Relaxed structures from a DFT study of interstitial B in Ge4SeS3 (P-1)

They can include metastable forms and reference structures, such as a clean host or a free molecule. Learned potentials proposed many of the starting structures, and made any amorphous part.

A periodic cell (BGe32S24Se8, atomic moments summing to 0.6 μB), relaxed in r2SCAN+rVV10 with forces of up to 0.25 eV/Å left:
65
Lattice="2.3529 -11.3034 -0.0003 -11.5463 -0.0593 -0.0006 -3.515 2.8268 -10.6645" pbc="T T T"
Ge -9.423 1.753 -10.518
Ge -2.354 -1.578 -9.518
Ge -1.111 -7.393 -9.419
Ge -7.02 -7.259 -9.448
Ge -10.324 -4.624 -9.365
Ge -4.716 -4.54 -9.441
Ge -7.928 -1.969 -9.392
Ge -11.632 1.139 -9.391
Ge -5.566 0.997 -9.315
S -3.479 -7.891 -9.136
S -9.398 -7.743 -9.068
S -12.732 -5.014 -9.143
S -7.126 -4.605 -9.074
S -10.347 -2.197 -9.148
S -4.673 -2.142 -9.124
S -2.718 0.784 -9.096
S -8.059 0.608 -9.023
S -4.056 -5.018 -7.103
Se -1.749 -2.057 -7.05
S -10.983 0.689 -7.08
Se -6.451 -7.735 -7.011
S -9.872 -4.962 -6.984
Se -0.689 -7.722 -6.898
S -5.28 0.649 -6.914
Ge -3.931 -7.417 -6.787
Ge -1.668 -4.604 -6.799
Se -7.565 -2.038 -6.847
Ge -10.78 -1.712 -6.803
Ge -9.724 -7.369 -6.684
Ge -7.477 -4.579 -6.681
Ge -5.038 -1.756 -6.715
Ge -2.905 1.042 -6.704
Ge -8.638 1.058 -6.683
Ge -5.153 -3.971 -4.232
Ge -2.926 -1.237 -4.239
Ge -9.971 -9.522 -3.96
Ge -1.946 -6.776 -3.965
Ge -11.06 -3.87 -4.01
Ge -4.157 -9.587 -3.864
Ge -7.744 -6.719 -3.939
Ge -8.775 -1.087 -3.878
Se -5.195 -6.456 -3.777
S -2.77 -3.637 -3.844
Se -12.044 -0.741 -3.77
Se -10.976 -6.407 -3.74
S -8.677 -3.488 -3.671
S -1.798 -9.19 -3.649
S -7.613 -9.118 -3.639
Se -6.264 -0.785 -3.496
S -5.543 -3.458 -1.86
S -3.491 -0.933 -1.857
B -5.286 -1.564 -1.791
S 1.073 -9.165 -1.587
S -2.318 -6.354 -1.602
S -8.084 -6.272 -1.573
S 0.018 -3.482 -1.64
S -4.668 -9.142 -1.517
S -9.258 -0.662 -1.528
Ge -2.4 -3.898 -1.405
Ge -1.301 -9.746 -1.333
Ge -7.074 -9.533 -1.268
Ge -4.7 -6.713 -1.262
Ge -8.038 -3.833 -1.346
Ge -11.638 -1.132 -1.253
Ge 1.051 -6.707 -1.236

A periodic cell (BGe32S24Se8, atomic moments summing to 0.6 μB), relaxed in r2SCAN+rVV10:
65
Lattice="2.3529 -11.3034 -0.0003 -11.5463 -0.0593 -0.0006 -3.515 2.8268 -10.6645" pbc="T T T"
B -3.546 1.611 -9.974
Ge -1.219 -7.611 -9.47
Ge -8.132 -1.544 -9.476
Ge -6.843 -7.385 -9.414
Ge -10.464 -4.593 -9.402
Ge -4.54 -4.599 -9.362
Ge -2.195 -1.928 -9.398
Ge -5.559 1.178 -9.412
Ge -11.169 0.959 -9.32
S -9.186 -7.929 -9.127
S -3.599 -7.738 -9.12
S -6.944 -4.954 -9.122
S -12.817 -4.737 -9.104
S -10.431 -2.189 -9.1
S -4.587 -2.18 -9.116
S -8.539 0.794 -9.105
S -13.856 0.574 -9.016
S -9.797 -5.04 -7.064
S -5.165 0.717 -7.067
Se -0.631 -7.764 -7.008
S -4.039 -4.955 -7.006
Se -7.549 -2.058 -7.004
Se -6.419 -7.732 -6.903
Se -1.792 -2.036 -6.859
S -11.064 0.628 -6.896
Ge -9.651 -7.446 -6.791
Ge -7.422 -4.607 -6.779
Ge -1.641 -4.591 -6.761
Ge -5.033 -1.686 -6.775
Ge -3.893 -7.363 -6.744
Ge -10.822 -1.779 -6.724
Ge -8.665 1.025 -6.728
Ge -2.825 1.04 -6.631
Ge -10.98 -3.981 -4.166
Ge -8.75 -1.182 -4.129
Ge -4.158 -9.465 -3.974
Ge -7.692 -6.773 -3.971
Ge -1.929 -6.708 -3.972
Ge -5.309 -3.835 -4.02
Ge -9.906 -9.533 -3.885
Ge -3.074 -1.076 -3.906
Se -10.941 -6.476 -3.768
S -8.616 -3.583 -3.768
Se -6.278 -0.693 -3.769
S -1.797 -9.102 -3.656
Se -5.183 -6.352 -3.744
S -2.935 -3.472 -3.689
S -7.542 -9.175 -3.632
Se -12.096 -0.768 -3.514
S 0.1 -3.655 -1.738
S -9.077 -0.77 -1.693
S -4.641 -9.141 -1.588
S -8.068 -6.35 -1.598
S -2.317 -6.273 -1.596
S -5.773 -3.495 -1.633
S -3.47 -0.636 -1.56
S 1.15 -9.15 -1.542
Ge -8.168 -3.915 -1.355
Ge -7.005 -9.598 -1.267
Ge -1.252 -9.51 -1.279
Ge -2.383 -3.867 -1.333
Ge -11.233 -1.467 -1.335
Ge -5.832 -1.079 -1.256
Ge -10.434 -6.79 -1.223
Ge -4.702 -6.71 -1.234

A periodic cell (BGe32S24Se8, charge +3), relaxed in r2SCAN+rVV10 with forces of up to 0.19 eV/Å left:
65
Lattice="2.3529 -11.3034 -0.0003 -11.5463 -0.0593 -0.0006 -3.515 2.8268 -10.6645" pbc="T T T"
Ge -6.905 -7.504 -9.304
Ge -1.165 -7.34 -9.336
Ge -10.341 -4.612 -9.304
Ge -4.521 -4.628 -9.281
Ge -8.02 -1.804 -9.339
Ge -13.75 -1.746 -9.329
Ge -5.744 1.08 -9.321
S -10.411 -2.176 -9.104
S -4.594 -2.17 -9.067
S -8.13 0.616 -9.078
S -3.55 -7.817 -9.015
S -6.93 -5.07 -9.03
S -12.734 -4.966 -9.013
S -9.404 -7.974 -8.924
S -13.784 0.807 -8.901
B -11.965 1.415 -8.815
S -11.101 0.727 -7.246
S -9.802 -4.986 -6.954
S -5.232 0.643 -6.976
S -3.981 -5.029 -6.905
Se -7.499 -2.186 -6.866
Se -1.781 -2.072 -6.861
Se -6.417 -7.824 -6.844
Se -0.72 -7.675 -6.807
Ge -10.854 -1.656 -6.796
Ge -8.727 0.976 -6.769
Ge -7.41 -4.715 -6.673
Ge -4.984 -1.756 -6.721
Ge -3.872 -7.46 -6.64
Ge -1.589 -4.619 -6.636
Ge -9.761 -7.364 -6.534
Ge -2.911 1.118 -6.516
Ge -5.029 -4.067 -4.304
Ge -8.784 -1.195 -4.138
Ge -4.199 -9.471 -3.898
Ge -7.648 -6.803 -3.921
Ge -1.937 -6.735 -3.901
Ge -11.132 -3.859 -3.916
Ge -3.038 -1.17 -3.934
Ge -10 -9.475 -3.803
Se -6.318 -0.763 -3.783
Se -5.115 -6.529 -3.679
Se -10.963 -6.362 -3.67
S -8.655 -3.573 -3.692
S -2.743 -3.571 -3.657
S -1.824 -9.15 -3.604
Se -12.146 -0.691 -3.568
S -7.607 -9.172 -3.482
S -5.534 -3.732 -1.805
Ge -7.829 -3.985 -1.595
S -9.253 -0.712 -1.595
S -4.609 -9.258 -1.504
S 1.032 -9.063 -1.459
S -2.249 -6.375 -1.499
S -8.095 -6.234 -1.47
S 0.054 -3.494 -1.526
Ge -5.737 -1.438 -1.539
S -3.585 -0.695 -1.47
Ge -1.377 -9.463 -1.234
Ge 0.962 -6.627 -1.161
Ge -2.341 -3.953 -1.23
Ge -6.981 -9.533 -1.144
Ge -4.619 -6.822 -1.121
Ge -0.121 -1.127 -1.083
Ge -7.84 -1.871 -0.178

A periodic cell (BGe72S54Se18, charge +3), relaxed in r2SCAN+rVV10:
145
Lattice="6.8548 8.5378 -10.6638 6.9353 8.5062 10.6651 10.3842 -8.4173 -10.6642" pbc="T T T"
Se 17.802 0.905 -17.82
Ge 14.63 1.083 -17.4
Ge 14.236 -0.9 -14.594
Ge 16.488 1.866 -14.58
Ge 13.096 4.741 -14.619
Ge 18.882 4.748 -14.594
Se 13.242 2.216 -14.398
S 16.604 -0.532 -14.276
S 15.462 5.119 -14.3
S 21.249 5.119 -14.32
S 12.592 5.062 -12.261
S 13.716 -0.567 -12.232
S 10.317 2.242 -12.247
S 16.095 2.277 -12.237
S 18.377 5.076 -12.241
Ge 11.283 -0.694 -11.989
Ge 10.214 4.661 -11.97
Ge 15.977 4.698 -11.952
Ge 13.723 1.87 -11.916
Ge 12.517 7.478 -11.898
Ge 18.306 7.496 -11.891
S 11.163 -3.15 -11.71
B 10.914 -2.948 -9.841
Ge 10.344 -7.469 -9.741
Ge 15.184 -1.482 -9.699
Ge 8.089 4.004 -9.463
Ge 19.631 4.074 -9.477
Ge 17.488 1.213 -9.382
Ge 13.912 4.02 -9.426
Ge 10.453 6.776 -9.373
Ge 21.991 6.756 -9.361
Ge 16.192 6.862 -9.394
Ge 11.75 1.109 -9.343
Ge 13.093 -4.732 -9.201
S 21.868 9.189 -9.155
S 9.332 0.618 -9.062
S 15.081 0.824 -9.124
S 11.551 3.509 -9.077
S 17.307 3.628 -9.101
S 8.047 6.414 -9.07
S 13.815 6.434 -9.06
S 19.593 6.437 -9.068
S 10.388 9.208 -9.106
S 16.117 9.279 -9.088
S 10.59 -4.696 -9.042
S 12.553 -2.283 -9.034
Ge 9.336 -1.688 -9.041
Se 15.492 -2.019 -7.13
S 7.653 -5.043 -6.995
S 6.392 0.682 -7.004
S 12.24 0.666 -6.989
Se 8.628 3.568 -6.979
S 5.179 6.359 -6.991
S 10.966 6.352 -7.02
S 16.717 6.43 -7.023
Se 14.404 3.581 -6.929
Se 13.206 9.275 -6.919
Se 19.013 9.283 -6.93
Ge 16.87 4.036 -6.759
Se 9.765 -2.057 -6.693
Ge 6.504 -1.711 -6.668
Ge 14.613 1.036 -6.702
Ge 8.742 1.07 -6.654
Ge 5.432 3.963 -6.666
Ge 11.13 3.955 -6.717
Ge 13.331 6.743 -6.689
Ge 7.532 6.818 -6.716
Ge 19.07 6.786 -6.726
Ge 9.944 9.522 -6.734
Ge 15.729 9.667 -6.719
Ge 9.974 -4.616 -6.596
Ge 12.315 -1.706 -6.586
Ge 19.053 4.481 -4.689
Ge 5.084 1.843 -3.987
Ge 10.838 1.886 -3.955
Ge 16.589 1.931 -3.951
Ge 7.296 4.619 -3.975
Ge 13.101 4.628 -3.985
Ge 15.428 7.572 -3.974
Ge 17.666 10.343 -3.966
Ge 8.443 -1.006 -3.881
Ge 14.218 -1.017 -3.923
Ge 9.652 7.536 -3.941
Ge 11.88 10.311 -3.921
Ge 14.255 13.229 -3.94
Se 5.194 -0.673 -3.739
Se 10.961 -0.637 -3.704
Se 16.717 -0.593 -3.705
S 7.445 2.217 -3.675
S 13.217 2.223 -3.665
S 18.968 2.235 -3.731
Se 4.034 5.001 -3.742
Se 9.798 5.016 -3.722
Se 15.642 5.039 -3.746
S 17.814 7.912 -3.676
Se 8.619 10.641 -3.737
Se 14.39 10.705 -3.713
S 16.624 13.587 -3.658
S 12.02 7.905 -3.643
S 2.269 -0.622 -1.595
S 13.821 -0.62 -1.578
S 4.586 2.149 -1.626
S 10.341 2.2 -1.593
S 16.087 2.267 -1.581
S 6.858 5.018 -1.597
S 12.664 5.044 -1.612
S 9.138 7.852 -1.555
S 14.968 7.858 -1.607
S 11.475 10.705 -1.56
S 8.038 -0.609 -1.535
S 13.752 13.558 -1.549
Ge 2.198 1.809 -1.37
Ge 7.948 1.821 -1.302
Ge 13.694 1.797 -1.315
Ge 4.478 4.547 -1.275
Ge 10.287 4.608 -1.254
Ge 15.736 4.685 -1.281
Ge 6.776 7.412 -1.296
Ge 12.569 7.457 -1.308
Ge 9.093 10.279 -1.252
Ge 11.354 13.13 -1.298
Ge 13.723 15.96 -1.257
Ge 14.889 10.289 -1.244
Ge 11.639 1.141 1.232
Ge 10.432 6.847 1.178
Ge 5.922 1.085 1.257
Ge 8.233 3.942 1.288
Ge 14.046 3.86 1.323
Ge 12.777 9.637 1.3
S 8.072 6.377 1.542
S 5.847 3.511 1.598
S 11.659 3.56 1.609
S 14.024 6.329 1.584
S 10.395 9.253 1.623
S 12.66 12.049 1.618
S 8.751 3.536 3.645
S 7.528 9.185 3.647
Se 10.963 6.413 3.67
S 3.047 3.417 3.78
Se 9.822 12.017 3.761
Ge 7.604 6.778 3.9
Ge 5.417 3.896 3.966
Ge 11.108 3.896 3.968
Ge 9.902 9.448 4.002
Ge 9.623 7.448 6.691

A periodic cell (BGe32S24Se8, charge +2, atomic moments summing to 0.6 μB), relaxed in r2SCAN+rVV10 with forces of up to 0.22 eV/Å left:
65
Lattice="2.3529 -11.3034 -0.0003 -11.5463 -0.0593 -0.0006 -3.515 2.8268 -10.6645" pbc="T T T"
Ge -2.535 -3.803 -10.537
Ge -1.096 -7.459 -9.505
Ge -6.843 -7.414 -9.497
Ge -8.054 -1.742 -9.467
Ge -10.18 -4.628 -9.403
Ge -11.429 0.961 -9.403
Ge -5.732 1.089 -9.409
S -9.191 -7.923 -9.155
Ge -4.685 -4.406 -9.245
Ge -2.512 -1.636 -9.212
S -3.457 -7.771 -9.144
S -12.674 -5.034 -9.079
S -7.048 -4.967 -9.118
S -10.427 -2.248 -9.126
S -13.887 0.644 -9.106
S -8.118 0.676 -9.125
S -4.823 -2.036 -8.959
Se -6.333 -7.792 -7
Se -0.566 -7.72 -7
S -9.805 -5.07 -7.03
S -4.053 -4.932 -7.025
S -10.924 0.571 -7.044
S -5.238 0.767 -7.003
Se -7.65 -2.114 -6.928
Se -1.807 -2.081 -6.908
Ge -9.584 -7.48 -6.786
Ge -3.839 -7.38 -6.769
Ge -7.451 -4.643 -6.702
Ge -10.777 -1.822 -6.745
Ge -8.539 0.978 -6.74
Ge -2.86 1.071 -6.674
Ge -1.71 -4.592 -6.638
Ge -5.187 -1.612 -6.529
Ge -9.732 -9.635 -4.161
Ge -7.525 -6.911 -4.181
Ge -4.104 -9.48 -4.004
Ge -5.355 -3.832 -3.955
Ge -8.867 -1.149 -3.97
Ge -1.805 -6.721 -3.886
Ge -11.061 -3.969 -3.89
Ge -3.107 -1.026 -3.929
S -7.357 -9.309 -3.799
Se -5.088 -6.355 -3.771
Se -12.114 -0.817 -3.761
Se -6.348 -0.711 -3.756
S -1.707 -9.117 -3.703
S -8.701 -3.569 -3.686
S -2.985 -3.434 -3.669
Se -10.835 -6.475 -3.553
S 1.378 -9.038 -1.771
B -9.909 -7.193 -1.83
S -8.111 -6.568 -1.8
S -4.535 -9.178 -1.632
S -2.289 -6.265 -1.553
S -5.847 -3.539 -1.59
S -9.208 -0.757 -1.601
S -3.46 -0.575 -1.574
S -0.032 -3.515 -1.548
Ge -6.939 -9.615 -1.388
Ge -1.148 -9.445 -1.376
Ge -8.234 -4.028 -1.367
Ge -4.656 -6.764 -1.274
Ge -2.445 -3.839 -1.328
Ge -11.585 -1.149 -1.27
Ge -5.858 -1.082 -1.255

A periodic cell (BGe32S24Se8, charge +2, atomic moments summing to 0.6 μB), relaxed in r2SCAN+rVV10 with forces of up to 0.15 eV/Å left:
65
Lattice="2.3529 -11.3034 -0.0003 -11.5463 -0.0593 -0.0006 -3.515 2.8268 -10.6645" pbc="T T T"
Ge -13.147 -1.541 -9.562
S -4.555 -2.402 -9.516
Ge -6.872 -7.424 -9.393
Ge -1.134 -7.372 -9.416
Ge -4.523 -4.77 -9.393
Ge -7.964 -1.798 -9.413
Ge -10.244 -4.692 -9.294
Ge -5.712 1.002 -9.296
Ge -11.429 1.097 -9.338
S -3.472 -7.872 -9.068
S -9.24 -7.813 -9.062
S -12.684 -5.026 -9.105
S -6.922 -5.031 -9.072
S -8.11 0.623 -9.082
S -13.835 0.69 -9.137
S -10.316 -2.279 -8.993
Se -1.805 -2.108 -7.124
Se -0.584 -7.774 -6.956
S -4.016 -4.991 -7.025
S -10.971 0.617 -6.982
Se -6.367 -7.817 -6.916
S -9.74 -5.06 -6.944
Se -7.515 -2.173 -6.919
S -5.192 0.707 -6.918
Ge -1.646 -4.616 -6.765
Ge -9.609 -7.463 -6.698
Ge -3.857 -7.401 -6.694
Ge -7.343 -4.691 -6.692
Ge -10.864 -1.782 -6.658
Ge -8.59 0.965 -6.706
Ge -2.812 1.011 -6.687
Ge -5.231 -1.549 -6.03
Ge -4.163 -9.469 -4.007
Ge -7.746 -6.772 -4.007
Ge -2.013 -6.752 -4.041
Ge -11.124 -3.895 -3.969
Ge -8.964 -1.068 -3.961
Ge -9.929 -9.574 -3.897
Ge -5.32 -3.854 -3.936
Ge -3.034 -1.073 -3.842
S -1.796 -9.131 -3.673
Se -11.015 -6.399 -3.743
Se -5.256 -6.363 -3.735
S -8.77 -3.48 -3.707
Se -6.387 -0.706 -3.745
S -7.584 -9.157 -3.625
S -2.943 -3.483 -3.639
Se -12.099 -0.781 -3.495
S -2.399 -6.358 -1.684
S -4.631 -9.191 -1.619
S -8.177 -6.268 -1.58
S -5.812 -3.533 -1.557
S 1.081 -8.975 -1.479
S -9.193 -0.659 -1.538
S -3.466 -0.636 -1.515
Ge -10.448 -6.698 -1.378
Ge -8.2 -3.827 -1.378
S -0.056 -3.667 -1.43
Ge -7.001 -9.537 -1.266
Ge -1.348 -9.478 -1.273
Ge -2.565 -3.979 -1.277
Ge -4.723 -6.796 -1.243
Ge -5.794 -1.11 -1.146
Ge -11.476 -1.111 -0.904
B 0.294 -5.05 -0.115

A periodic cell (BGe72S54Se18, charge +2, atomic moments summing to 0.6 μB), relaxed in r2SCAN+rVV10:
145
Lattice="6.8548 8.5378 -10.6638 6.9353 8.5062 10.6651 10.3842 -8.4173 -10.6642" pbc="T T T"
Ge 14.605 1.245 -17.409
Ge 16.847 3.9 -15.828
Ge 12.974 4.692 -14.674
Ge 14.235 -0.907 -14.622
Ge 18.985 4.603 -14.472
Se 14.399 -3.424 -14.382
Ge 16.7 1.766 -14.383
Se 13.269 2.195 -14.409
S 15.419 5.106 -14.354
S 16.645 -0.573 -14.306
S 13.756 -0.592 -12.258
S 10.359 2.216 -12.254
S 12.627 5.045 -12.314
S 11.472 -3.433 -12.212
S 16.112 2.253 -12.179
S 18.38 5.061 -12.239
Ge 11.362 -1.014 -11.963
Ge 10.233 4.634 -11.967
Ge 13.669 1.811 -11.908
Ge 16.023 4.658 -11.881
Ge 12.546 7.463 -11.939
Ge 18.309 7.535 -11.929
Ge 9.203 -1.619 -9.565
Ge 15.084 -1.677 -9.396
Ge 8.129 4.008 -9.402
Ge 13.92 3.981 -9.377
Ge 19.703 4.016 -9.372
Ge 10.464 -7.271 -9.285
Ge 11.639 1.113 -9.349
Ge 17.414 1.139 -9.312
Ge 10.468 6.784 -9.334
Ge 16.248 6.797 -9.33
Ge 22.03 6.836 -9.331
Ge 12.734 -4.525 -9.219
S 12.696 -2.116 -9.077
S 9.24 0.759 -9.075
S 11.551 3.533 -9.073
S 17.319 3.573 -9.079
S 19.637 6.441 -9.053
S 10.356 9.201 -9.052
S 16.142 9.212 -9.087
S 21.909 9.272 -9.07
S 15.019 0.742 -9.045
S 8.074 6.425 -9.032
S 13.86 6.4 -9.046
S 10.308 -4.852 -8.771
S 7.599 -4.814 -7.159
B 9.411 -4.242 -7.208
Se 9.667 -2.17 -7.041
S 12.131 0.649 -6.996
S 6.368 0.719 -7.008
S 5.211 6.362 -6.975
S 10.997 6.354 -6.981
S 16.775 6.397 -6.991
Se 15.534 -2.049 -6.906
Se 8.619 3.59 -6.906
Se 14.393 3.584 -6.912
Se 13.233 9.246 -6.908
Se 19.032 9.324 -6.933
Ge 6.485 -1.69 -6.763
Se 7.452 9.253 -6.83
Ge 12.259 -1.763 -6.736
Ge 14.513 1.046 -6.681
Ge 8.733 1.07 -6.71
Ge 5.36 3.948 -6.7
Ge 11.136 3.951 -6.704
Ge 16.91 3.984 -6.706
Ge 7.584 6.709 -6.662
Ge 13.364 6.721 -6.681
Ge 19.148 6.778 -6.693
Ge 9.979 9.592 -6.692
Ge 15.74 9.631 -6.718
Ge 8.468 -0.933 -4.005
Ge 5.063 1.857 -3.955
Ge 10.859 1.863 -3.98
Ge 15.434 7.553 -3.968
Ge 17.672 10.296 -3.961
Ge 14.238 -1.008 -3.934
Ge 16.605 1.905 -3.944
Ge 7.304 4.597 -3.938
Ge 13.055 4.636 -3.948
Ge 18.818 4.678 -3.921
Ge 9.696 7.481 -3.941
Ge 11.938 10.266 -3.917
Ge 14.268 13.196 -3.94
Se 10.979 -0.691 -3.767
Se 5.188 -0.671 -3.745
S 7.439 2.196 -3.654
S 13.217 2.233 -3.661
Se 9.815 4.96 -3.716
Se 15.563 5.027 -3.749
S 17.807 7.9 -3.659
Se 14.434 10.673 -3.708
S 16.636 13.572 -3.655
S 18.973 2.272 -3.648
S 12.057 7.863 -3.645
Se 8.772 10.537 -3.56
S 10.923 13.523 -3.631
S 2.291 -0.651 -1.567
S 8.069 -0.664 -1.629
S 13.819 -0.594 -1.572
S 4.567 2.17 -1.597
S 10.361 2.151 -1.605
S 16.112 2.238 -1.573
S 6.869 4.997 -1.559
S 12.65 5.037 -1.565
S 14.947 7.872 -1.586
S 13.805 13.536 -1.564
S 9.209 7.757 -1.545
S 11.581 10.671 -1.518
Ge 2.171 1.776 -1.292
Ge 7.979 1.758 -1.297
Ge 13.726 1.835 -1.298
Ge 16.029 4.653 -1.274
Ge 12.554 7.464 -1.281
Ge 4.49 4.578 -1.234
Ge 10.281 4.573 -1.223
Ge 6.822 7.394 -1.218
Ge 14.916 10.292 -1.22
Ge 11.44 13.097 -1.233
Ge 13.718 15.959 -1.22
Ge 9.253 10.152 -1.03
Ge 13.863 4.052 1.123
Ge 11.651 1.14 1.246
Ge 10.44 6.778 1.239
Ge 5.866 1.108 1.276
Ge 8.156 3.921 1.307
Ge 12.804 9.636 1.299
S 13.769 6.462 1.502
S 5.771 3.521 1.648
S 11.538 3.561 1.586
S 8.059 6.344 1.584
S 10.413 9.205 1.606
S 12.691 12.066 1.591
S 8.708 3.497 3.659
Se 10.908 6.414 3.728
S 7.546 9.159 3.697
S 2.938 3.471 3.757
Se 9.78 12.053 3.768
Ge 5.317 3.846 4.018
Ge 11.056 3.894 3.956
Ge 7.676 6.746 3.96
Ge 9.915 9.527 3.988
Ge 9.611 7.445 6.736
Se 6.35 7.795 6.96

A periodic cell (BGe72S54Se18, charge +2, atomic moments summing to 0.7 μB), relaxed in r2SCAN+rVV10:
145
Lattice="6.8548 8.5378 -10.6638 6.9353 8.5062 10.6651 10.3842 -8.4173 -10.6642" pbc="T T T"
Ge 14.576 1.143 -17.411
Ge 14.405 -1.01 -14.807
Ge 16.612 1.716 -14.818
Ge 18.825 4.756 -14.625
Ge 13.085 4.664 -14.524
S 15.441 5.065 -14.317
S 21.186 5.146 -14.319
Se 13.299 2.141 -14.17
B 14.224 1.42 -12.457
S 13.957 -0.49 -12.422
S 16.033 2.044 -12.423
S 18.301 5.03 -12.26
S 11.514 -3.352 -12.238
S 10.328 2.245 -12.165
S 12.571 5.028 -12.181
Ge 11.458 -0.931 -12
Ge 15.929 4.573 -12.009
Ge 10.168 4.673 -11.953
Ge 12.52 7.458 -11.883
Ge 18.274 7.481 -11.904
Ge 13.601 1.913 -10.495
Ge 15.052 -1.784 -9.464
Ge 10.459 -7.325 -9.449
Ge 12.775 -4.535 -9.386
Ge 9.275 -1.689 -9.425
Ge 17.526 1.179 -9.401
Ge 8.072 3.98 -9.408
Ge 19.675 4.035 -9.442
Ge 16.244 6.782 -9.364
Ge 21.995 6.843 -9.375
Ge 10.406 6.82 -9.348
Ge 11.462 1.315 -9.193
Ge 13.653 4.091 -9.184
S 10.394 -4.909 -9.075
S 12.692 -2.089 -9.12
S 15.04 0.731 -9.061
S 17.285 3.556 -9.119
S 8.027 6.4 -9.068
S 19.602 6.444 -9.081
S 10.323 9.239 -9.085
S 16.135 9.186 -9.077
S 21.887 9.264 -9.112
S 9.127 0.756 -9.035
S 13.793 6.442 -9.042
S 11.343 3.688 -8.915
S 7.55 -4.987 -6.981
Se 15.549 -2.021 -6.971
S 6.322 0.671 -6.974
S 12.117 0.742 -6.989
S 5.193 6.335 -7.009
S 16.758 6.364 -7.015
Se 7.437 9.237 -6.95
Se 9.788 -2.072 -6.944
Se 8.5 3.596 -6.882
Se 14.346 3.606 -6.878
Se 20.116 3.63 -6.949
S 10.903 6.47 -6.944
Se 13.207 9.285 -6.933
Se 18.995 9.275 -6.901
Ge 9.914 -4.609 -6.702
Ge 6.512 -1.739 -6.703
Ge 12.285 -1.713 -6.743
Ge 5.313 3.929 -6.712
Ge 16.919 3.973 -6.744
Ge 7.567 6.705 -6.697
Ge 19.138 6.747 -6.712
Ge 15.726 9.625 -6.714
Ge 9.939 9.652 -6.715
Ge 8.668 1.066 -6.635
Ge 14.462 1.096 -6.634
Ge 13.275 6.782 -6.622
Ge 10.954 4.094 -6.484
Ge 5.061 1.794 -3.966
Ge 9.692 7.528 -3.977
Ge 8.435 -1.051 -3.914
Ge 14.197 -0.99 -3.919
Ge 10.803 1.878 -3.925
Ge 16.578 1.918 -3.945
Ge 7.28 4.563 -3.946
Ge 13.033 4.67 -3.888
Ge 18.815 4.698 -3.939
Ge 15.437 7.569 -3.943
Ge 11.917 10.294 -3.947
Ge 14.238 13.208 -3.945
S 6.387 7.735 -3.773
Ge 17.716 10.331 -3.844
Se 5.182 -0.732 -3.711
Se 10.945 -0.658 -3.724
Se 16.714 -0.611 -3.734
Se 4.023 4.915 -3.746
Se 9.791 4.995 -3.72
Se 15.558 5.042 -3.726
S 12.068 7.889 -3.653
Se 8.663 10.647 -3.742
Se 14.421 10.687 -3.696
S 7.429 2.15 -3.647
S 13.174 2.257 -3.643
S 18.941 2.295 -3.65
S 17.821 7.933 -3.648
S 16.599 13.577 -3.636
S 8.041 -0.668 -1.55
S 2.253 -0.643 -1.565
S 13.794 -0.595 -1.566
S 4.554 2.144 -1.594
S 10.334 2.179 -1.567
S 16.098 2.248 -1.59
S 6.901 4.972 -1.582
S 9.208 7.827 -1.613
S 14.959 7.881 -1.579
S 11.482 10.713 -1.582
S 13.729 13.541 -1.584
S 12.659 5.054 -1.532
Ge 6.813 7.406 -1.369
Ge 2.155 1.774 -1.298
Ge 7.943 1.765 -1.284
Ge 13.705 1.836 -1.286
Ge 4.529 4.551 -1.256
Ge 12.561 7.484 -1.287
Ge 9.129 10.238 -1.254
Ge 11.345 13.136 -1.302
Ge 10.286 4.6 -1.216
Ge 16.054 4.677 -1.242
Ge 14.88 10.297 -1.212
Ge 13.667 15.963 -1.247
Ge 5.837 1.126 1.229
Ge 11.66 1.117 1.268
Ge 8.192 3.899 1.304
Ge 13.971 3.934 1.32
Ge 10.465 6.764 1.259
Ge 12.772 9.604 1.317
S 5.792 3.541 1.6
S 11.583 3.537 1.608
S 8.094 6.318 1.565
S 13.862 6.365 1.589
S 10.381 9.19 1.602
S 12.644 12.024 1.585
S 2.915 3.525 3.648
S 7.513 9.154 3.617
S 8.72 3.484 3.654
Se 10.945 6.38 3.74
Ge 7.683 6.746 3.92
Ge 5.278 3.871 3.969
Ge 11.088 3.851 3.974
Ge 9.887 9.527 3.966
Ge 9.601 7.44 6.737

A periodic cell (BGe32S24Se8, charge +1), relaxed in r2SCAN+rVV10 with forces of up to 0.16 eV/Å left:
65
Lattice="2.3529 -11.3034 -0.0003 -11.5463 -0.0593 -0.0006 -3.515 2.8268 -10.6645" pbc="T T T"
Ge -4.816 -6.673 -10.556
Ge -7.051 -7.337 -9.508
Ge -13.763 -1.868 -9.503
Ge -8.063 -1.737 -9.5
Ge -5.742 1 -9.454
Ge -12.391 -7.55 -9.398
Ge -10.297 -4.624 -9.38
Ge -11.571 1.176 -9.449
Ge -4.782 -4.55 -9.203
S -10.426 -2.179 -9.164
S -4.637 -2.205 -9.162
S -8.114 0.694 -9.158
S -3.435 -7.851 -9.079
S -9.701 -7.761 -9.1
S -12.672 -5.135 -9.128
S -13.893 0.528 -9.147
S -7.105 -4.914 -9.029
S -5.204 0.626 -7.095
S -10.973 0.668 -7.11
Se -6.469 -7.731 -7.02
S -9.907 -4.975 -6.987
S -4.068 -4.991 -7.028
Se -1.741 -2.188 -7.012
Se -7.572 -2.091 -6.975
Se -0.739 -7.837 -6.852
Ge -1.615 -4.705 -6.778
Ge -10.782 -1.746 -6.804
Ge -2.825 0.945 -6.765
Ge -8.613 1.058 -6.78
Ge -9.764 -7.423 -6.726
Ge -3.982 -7.401 -6.686
Ge -5.068 -1.76 -6.745
Ge -7.548 -4.609 -6.623
Ge -9.723 -9.632 -4.213
Ge -2.925 -1.156 -4.141
Ge -7.665 -6.755 -3.984
Ge -11.073 -3.905 -4.004
Ge -5.301 -3.814 -3.972
Ge -8.79 -1.099 -4.023
Ge -3.917 -9.505 -3.879
Ge -1.834 -6.858 -3.854
Se -11.955 -0.855 -3.89
Se -10.908 -6.437 -3.751
Se -5.172 -6.33 -3.763
Se -6.254 -0.707 -3.786
S -7.402 -9.168 -3.741
S -8.689 -3.512 -3.703
S -2.9 -3.533 -3.707
S -1.534 -9.234 -3.412
B -0.601 -9.908 -1.843
S 1.223 -9.341 -1.846
S -3.208 -0.531 -1.763
S -9.161 -0.68 -1.652
S -4.565 -9.141 -1.571
S -8.089 -6.36 -1.608
S 0.022 -3.521 -1.635
S -5.753 -3.449 -1.608
S -2.303 -6.327 -1.534
Ge -6.965 -9.571 -1.373
Ge -10.439 -6.924 -1.296
Ge -4.685 -6.71 -1.264
Ge -8.177 -3.904 -1.339
Ge -2.368 -3.889 -1.349
Ge -11.555 -1.133 -1.34
Ge -5.723 -1.012 -1.302
